DFT results

## Ge/GaAs₀.₇₅P₀.₁₂₅Sb₀.₁₂₅ heterojunction, coherently strained to (110)-oriented Ge
HSE06 with spin–orbit coupling results
E_v(first layer) - E_v(second layer): 0.429 eV
computed bandgap of the first layer: 0.716 eV
computed bandgap of the second layer: 1.20 eV

## KTa₀.₅Nb₀.₅O₃/KNbO₃ heterojunction, coherently strained to (001)-oriented KTa₀.₅Nb₀.₅O₃
a dielectric-dependent hybrid with spin–orbit coupling results
E_v(first layer) - E_v(second layer): -0.0900 eV
computed bandgap of the first layer: 3.29 eV
computed bandgap of the second layer: 2.90 eV